Simulation summary

formula, system, method, remark, result
"Cu₂O(100) model of the Cu native oxide, with 5.6 bridging OH sites per nm²", "HfCl4 adsorbed on a full inhibitor layer of acetic acid (bound by AcOH + OH* → C2H3O2* + H2O; 5.6 per nm²), lateral cell area 1.43 nm², under 10 Pa of gas", transition-state theory on r2SCAN+rVV10, not checked against measurements; with estimated vibrations, "log₁₀ of the equilibrium fractional surface coverage of the undissociated molecule at 250 °C, reactions excluded 0.0"
amorphous SiO2 with 4.1 OH per nm², "PCl3 adsorbed, 1.45 nm² cell, gas at 10 Pa", transition-state theory on ωB97M-V//r2SCAN+rVV10, not checked against measurements; one patch of a glass that a learned potential made; the slab has a lower form, "log₁₀ of the equilibrium fractional surface coverage of the undissociated molecule at 250 °C, reactions excluded -6.2"
amorphous Ta₂O₅ surface bearing 4.7 OH groups per nm², "bis(ethylcyclopentadienyl)ruthenium adsorbed on a full inhibitor layer of trimethoxy(propyl)silane (bound by Si(nPr)(OMe)3 + H* → SiC5H13O2* + CH4O; 1.6 per nm²), lateral cell area 1.27 nm², under 10 Pa of gas", transition-state theory on rev-vdW-DF2//r2SCAN+rVV10, not checked against measurements; one patch of a glass that a learned potential made; the slab has a lower form; with estimated vibrations, "log₁₀ of the equilibrium fractional surface coverage of the undissociated molecule at 250 °C, reactions excluded -7.1"
bare Cu(111), "HfI4 adsorbed on a full inhibitor layer of acetylacetone (enol) (bound by Hacac → C5H7O2* + ½ H2; 2.7 per nm²), 1.48 nm² cell, gas at 10 Pa", transition-state theory on optB88-vdW//r2SCAN+rVV10, not checked against measurements; it binds more strongly between the inhibitors; with estimated vibrations, "log₁₀ of the equilibrium fractional surface coverage of the undissociated molecule at 250 °C, reactions excluded -8.8"
amorphous Al₂O₃ surface bearing 7.2 OH groups per nm², "MoO2Cl2 adsorbed on a full inhibitor layer of ethanethiol (bound by EtSH + OH* → C2H5S* + H2O; 4.5 per nm²), less one molecule per cell,, lateral cell area 1.11 nm², under 10 Pa of gas", transition-state theory on HSE06-D3(BJ)//r2SCAN+rVV10, not checked against measurements; one patch of a glass that a learned potential made; the slab has a lower form; with estimated vibrations, "log₁₀ of the equilibrium fractional surface coverage of the undissociated molecule at 400 °C, reactions excluded -4.5"
clean W(110), "methoxo(methyl)bis(methylcyclopentadienyl)hafnium adsorbed on a full inhibitor layer of butylphosphonic acid (bound by BuPO3H2 → PC4H10O3* + ½ H2; 5.4 per nm²), less one molecule per cell,, lateral cell area 1.48 nm², under 10 Pa of gas", transition-state theory on rev-vdW-DF2//r2SCAN+rVV10, not checked against measurements; the reference layer relaxed to a lower form; with estimated vibrations, "log₁₀ of the equilibrium fractional surface coverage of the undissociated molecule at 250 °C, reactions excluded -10.2"
amorphous HfO₂ surface bearing 6.7 OH groups per nm², "MoO2Cl2 adsorbed on a full inhibitor layer of acetylacetone (enol) (bound by Hacac + OH* → C5H7O2* + H2O; 3.3 per nm²), less one molecule per cell,, lateral cell area 1.19 nm², under 10 Pa of gas", transition-state theory on rev-vdW-DF2//r2SCAN+rVV10, not checked against measurements; one patch of a glass that a learned potential made; with estimated vibrations, "log₁₀ of the equilibrium fractional surface coverage of the undissociated molecule at 400 °C, reactions excluded -7.2"
clean Mo(110), "bis(diethylamino)silane adsorbed on a full inhibitor layer of aniline (bound by aniline → C6H6N* + ½ H2; 2.6 per nm²), less one molecule per cell,, lateral cell area 1.54 nm², under 10 Pa of gas", transition-state theory on r2SCAN+rVV10, not checked against measurements; with estimated vibrations, "log₁₀ of the equilibrium fractional surface coverage of the undissociated molecule at 250 °C, reactions excluded 0.0"